Calculated properties

| Formula | Space group | Method | Remark | Formation energy referenced to the I4/mmm phases of NbPt2Al5 and TaPt2Al5 [meV/atom] |
|---|---|---|---|---|
| TaNbPt4Al10 | Cmmm, No. 65 | r²SCAN+rVV10+SOC | doubtful: the cells may differ in a second way, such as a distortion that only some of them made, so their differences needn't come from the stated change | 6.255 |